formula  space group  system  method  remark  result
Fe3Y4B6  C2/m  neutral Va_B defect, B-rich environment, lattice site 4h, frac. coords 0 0.17 0.5  r²SCAN  -  defect formation energy (no ionic relaxation) 3.28 eV; net moment change 0.0 μB
WTe2  Pmn21  neutral Va_W defect, Wyckoff 2a, (x, y, z) = (0, 0.59, 0.49), W-rich chemical potentials  r2SCAN+rVV10  -  defect formation energy (no ionic relaxation) 2.65 eV; net moment change 0.0 μB
Ge11Si18As3  P1  neutral Si vacancy, site 1a at 0.39 0.45 0.18, Si-rich  r²SCAN  ends as As on Si's site beside a vacancy of As  defect formation energy (no ionic relaxation) 2.36 eV
Zr4Al3C6  P63/mmc  neutral C vacancy, site 2a at 0 0 0, C-rich  r²SCAN  -  defect formation energy (no ionic relaxation) 2.31 eV; net moment change 0.0 μB
Ni3P  Pnma  neutral Va_P defect, P-rich chemical potentials  r²SCAN  -  defect formation energy (no ionic relaxation) 3.57 eV; net moment change 0.0 μB
Ni2Ge  P63/mmc  neutral Va_Ge defect, Ge-rich chemical potentials  r²SCAN  Another defect let the crystal relax to a form that is 8 meV per atom lower, so the crystal may be unstable, though in a metal so small a gain may come from the sampling of k-points  defect formation energy (no ionic relaxation) 2.12 eV; net moment change 0.0 μB
greenockite (CdS)  -  neutral Va_S defect, S-rich chemical potentials  r2SCAN+rVV10  -  defect formation energy (no ionic relaxation) 3.79 eV; net moment change 0.0 μB
WO3  Pm-3m  neutral O vacancy, O-rich  r²SCAN  Another defect let the crystal relax to a form that is 32 meV per atom lower, so the crystal is unstable at 0 K, and these numbers are for the undistorted form  defect formation energy (no ionic relaxation) 4.64 eV; net moment change 0.0 μB
Cu2InBS4  I-4  neutral S vacancy, S-rich  r²SCAN  -  defect formation energy (no ionic relaxation) 3.95 eV; net moment change 0.0 μB
SnCu4Sc  F-43m  neutral Va_Sn defect, Sn-rich chemical potentials  r²SCAN  ends as Cu on Sn's site beside a vacancy of Cu  defect formation energy (no ionic relaxation) 1.04 eV; net moment change 0.0 μB
Pd8Te  I4/mmm  neutral Va_Pd defect, Pd-rich environment, lattice site 8h, frac. coords 0.33 0.33 0  r²SCAN  -  defect formation energy (no ionic relaxation) 0.81 eV; net moment change 0.0 μB
tetragonal double perovskite GaSr2SbO6  -  neutral Va_Ga defect, Ga-rich chemical potentials  r²SCAN  -  defect formation energy (no ionic relaxation) 10.77 eV; net moment change 1 μB
Pt4SrGe12  Im-3  neutral Va_Sr defect, Sr-rich chemical potentials  r²SCAN  -  defect formation energy (no ionic relaxation) 4.25 eV; net moment change 0.0 μB
Nb5Ga3  I4/mcm  neutral Ga vacancy, site 4a at 0 0 0.25, Ga-rich  r²SCAN  -  defect formation energy (no ionic relaxation) 3.37 eV; net moment change 0.0 μB
AlKH4P4O14  P-1  neutral Va_H defect, Wyckoff position 2i (0.31, 1.0, 0.62), H-rich limit  r2SCAN+rVV10  -  defect formation energy (no ionic relaxation) 3.24 eV; net moment change 1 μB
Ga2InAs3  Cc  neutral Va_As defect, Wyckoff 4a, (x, y, z) = (0.36, 0.41, 0.11), As-rich chemical potentials  r2SCAN+rVV10  -  defect formation energy (no ionic relaxation) 3.48 eV
MgZnPdF6  P-31c  neutral F vacancy, F-rich  r²SCAN  -  defect formation energy (no ionic relaxation) 4.90 eV; net moment change 1 μB
Mn3N  Amm2  neutral N vacancy, N-rich  r²SCAN  -  defect formation energy (no ionic relaxation) 1.53 eV; net moment change 0.0 μB
YLa3O6  Ia-3  neutral Va_O defect, O-rich chemical potentials  r²SCAN  -  defect formation energy (no ionic relaxation) 6.85 eV; net moment change 0.0 μB
ordered MoSe1.5S0.5  P3m1  neutral Va_S defect, S-rich chemical potentials  r2SCAN+rVV10  -  defect formation energy (no ionic relaxation) 3.55 eV; net moment change 0.0 μB
Ba2B10O17  P-1  neutral Va_O defect, Wyckoff position 2i (0.35, 0.4, 0.47), O-rich limit  r²SCAN  -  defect formation energy (no ionic relaxation) 6.96 eV; net moment change 0.0 μB
AlZnPdRh  P4mm  neutral Va_Pd defect, Pd-rich chemical potentials  r²SCAN  -  defect formation energy (no ionic relaxation) 1.78 eV; net moment change 0.0 μB
SmH2  Fm-3m  neutral H vacancy, H-rich  r²SCAN  -  defect formation energy (no ionic relaxation) 1.62 eV
Ca5V3O12(O2)  P63/m  neutral V vacancy, V-rich  r²SCAN  Another defect let the crystal relax to a form that is 4 meV per atom lower, so the crystal may be unstable, though in a metal so small a gain may come from the sampling of k-points  defect formation energy (no ionic relaxation) 16.95 eV; net moment change -1 μB